Calculated properties

We ran DFT (r2SCAN) on a neutral Ra vacancy defect (VRa) in RaPdO3 (space group P6_3mc) (30-atom cell) and found that its calculated largest energy gap near the Fermi level is 1.879 eV and its calculated ε(lowest unoccupied) − ε(highest occupied) is 0.000 eV.